Simulation summary

Crystal, Symmetry, Theory, Calculated HISS band gap [eV], Calculated Eg^dir − Eg (HISS) [eV], measured
rock-salt zinc oxide, "Fm-3m, cubic", HISS, 3.81, 1.30, "ZnO (wurtzite, P63mc): band gap = 3.37 eV"
SnLi4Se4, "Pnma, orthorhombic", HISS, 2.94, 0.10, -
ordered Cd0.2Zn0.8O, "Cmc2_1, orthorhombic", HISS, 2.97, 0.00, -
BeLi2SiS4, "I-4, tetragonal", HISS, 4.66, 0.00, -
Ca3Ga2N4, C2/c, HISS, 3.91, 0.00, -
InAuSe2, "R-3m, rhombohedral", HISS, 1.15, 0.28, -